A neutral Ga-on-P antisite (site 6 of 6) in Ga2Al2P3As in P1 (32-atom cell) was studied in mTASK (remark: doubtful: the moment doesn't fit the electron count, so bands are partly filled on this k-mesh), where its net spin moment of the cell equals 1.333 μB and its largest spin moment on one atom equals 0.286 μB.
Within DFT-LDA, substitutional In on the Sn site (In_Sn) in ordered Ti2CGe0.5Sn0.5 in P-6m2 (1/4 substitution) (remark: doubtful: it includes the strain energy of another functional's geometry) is found to have a substitution energy of -0.01 eV.
Co4NiAl3 in Cmmm was studied in SevenNet-0 (machine-learned potential), where its volume equals 11.5 Å³ per atom.
Within HSE06 hybrid DFT, substitutional Mg on the Zn site (Mg_Zn) in La2CoZnBi in P4/mmm (1/6 substitution) (remark: doubtful: the cells may differ in a second way, such as a distortion that only some of them made, so their differences needn't come from the stated change) is found to have a density of states within about 0.4 eV of the Fermi level of 0.287 states/eV per atom.
A neutral Ga-on-V antisite (site 1 of 2) in HfV6Ga6 in Immm (26-atom cell) was studied in r2SCAN meta-GGA, where its mean outward shift of the defect site's first shell of neighbours equals 0.062 Å and its largest shift of a host atom equals 0.161 Å.
Within GAM, SrCoAsO6 (11-20) in P312 (9.7 Å slab) is found to have a calculated band gap of 0.18 eV.
As substituting for Mn in MnN in I4/mmm (1 in 16) was studied in DFT (PBEsol), where its lattice constant a equals 2.913 Å, its lattice constant c equals 4.067 Å, its mean distance from the doped site to its 6 nearest neighbours equals 2.012 Å and its change in volume per atom equals 1.372 %.
Substitutional Cd on the In site (Cd_In) in Cr2InSe4 in I4_1/amd (1/4 substitution) was studied in r2SCAN meta-GGA, where its density of states within about 0.4 eV of the Fermi level equals 0.297 states/eV per atom, its spin polarisation near the Fermi level equals 79.37 %, its net spin moment of the cell equals 26.44 μB and its largest spin moment on one atom equals 3.322 μB.
Within DFT (PBEsol), the (110) surface of Pt3AuZn4 in P4/mmm (10.1 Å film) is found to have a surface energy of 1.68 J/m².
Within DFT-LDA, ScTi5N6 in C2/m is found to have a density of states within about 0.4 eV of the Fermi level of 0.391 states/eV per atom.
Within DFT (PBEsol), IrCo2Ga in F-43m is found to have a volume of 12.2 Å³ per atom.
Substitutional Ga on the Ta site (Ga_Ta) in wolframite-type ScTaO4 in P2/c (1/4 substitution) was studied in AK13, where its net spin moment of the cell equals 2 μB and its largest spin moment on one atom equals 0.726 μB.